CsSiSe₃ (P1̄)
functional: r2SCAN
volume: 34 Å³ per atom

ordered K₀.₅Rb₀.₅GaF₃ (P1)
functional: r2SCAN
mean electronic relative permittivity: 2.137
long-wavelength refractive index (mean over directions): 1.462

LaPd₃Si (P4mm)
functional: PBEsol
resistivity times mean free path, ρλ (in the basal plane): 19.29 10⁻¹⁶ Ω m²
resistivity times mean free path, ρλ (along c): 10.85 10⁻¹⁶ Ω m²
Poisson's ratio (Hill average): 0.354
longitudinal speed of sound in a polycrystal: 4.595 km/s
transverse speed of sound in a polycrystal: 2.184 km/s
elastic Debye temperature: 277.8 K

MgCaO₂ (R3m), pressurized to 4 GPa
functional: r2SCAN+D4
lowest optical phonon at the zone centre (negative if imaginary): 103.5 cm⁻¹
mean electronic relative permittivity: 3.075
long-wavelength refractive index (mean over directions): 1.754
birefringence (extraordinary less ordinary index): -0.042

ordered MgS₀.₅Te₀.₅ (R3m)
functional: LDA
calculated smallest direct gap: 1.290 eV

ordered Hf₀.₇₅Ti₀.₂₅O₂ (C2/m), under biaxial strain of -2.4% in the (001) plane
functional: HSE06+BSE
binding energy of the lowest direct exciton: 0.519 eV
refractive index at 589 nm with excitons: 2.302

BaIrRhP₂ (I4̄m2)
functional: LAK
formation energy: -1.0 eV per atom

CaAgBi (P6₃mc)
functional: HSE06
volume: 27 Å³ per atom

LaNiZn (P4/nmm)
functional: optB88-vdW
density of states within about 0.2 eV of the Fermi level: 0.776 states/eV per atom

Ba₂TiSnS₆ (Fm3̄m)
functional: PBEsol
lowest optical phonon at the zone centre (negative if imaginary): -130.4 cm⁻¹

Ca₂LaTaO₆ (C2/m), +3.38% shear deformation between [100] and [010]
functional: DD-r2SCANH+SOC
calculated smallest direct gap: 6.154 eV

NiSnIn (Imma)
functional: HSE06
calculated band gap: 0.0 eV

Ta₃Nb₃As₃Sb₂P (C2), under biaxial strain of -1.5% in the (001) plane
functional: r2SCAN
remark: without LO-TO splitting
highest zone-center phonon: 347 cm⁻¹

ordered Mg₀.₂Hg₀.₆Zn₀.₂Te (R3m), +2.4% [112̄0] uniaxial strain, lateral dimensions fixed
functional: mTASK
calculated smallest direct gap: 0.352 eV

BaCu₂HfS₄ (I222), using the BaCu₂HfSe₄ cell parameters
functional: r2SCAN
lowest optical phonon at the zone centre (negative if imaginary): 41.46 cm⁻¹
mean electronic relative permittivity: 5.091
long-wavelength refractive index (mean over directions): 2.256

Ti₅Pd (Cmmm)
functional: r2SCAN
density of states within about 0.2 eV of the Fermi level: 1.234 states/eV per atom
Drude plasma energy (mean over directions): 3.594 eV
resistivity times mean free path, ρλ (mean over directions): 10.76 10⁻¹⁶ Ω m²